a-InGaZnO4, Ga atom (bonded to 4 O; 3.38 Å from the defect) at interstitial H (charge -1; as a hydroxyl; nearest metals Zn at 2.4 Å, Zn at 2.6 Å, In at 2.8 Å, In at 2.8 Å and In at 2.9 Å)
functional: HSE06 on r²SCAN geometries
remark: such values missed their lab check; a learned potential made the glass; it may ionize in a larger cell; metals trap two of the electrons, and in HSE06 such forms are almost never as stable as charge +1
⁷¹Ga quadrupole coupling constant (C_Q): 11.3 MHz